Calculated properties

monoclinic In4AlP2Sb3 (C2), (100) surface plane, slab thickness = 19.5 Å / PBEsol / VBM depth below vacuum 4.34 eV
tetragonal K2LaReN4 (I-4), (100) surface plane, slab thickness = 6.1 Å / r2SCAN / VBM depth below vacuum 2.76 eV
monoclinic KNaZnSe2 (C2/c), (001) surface plane, slab thickness = 8.1 Å / PBEsol / VBM depth below vacuum 4.63 eV
In5GaSb6 (C2), (100) surface, 20.5 Å film / HISS+SOC / VBM depth below vacuum 4.82 eV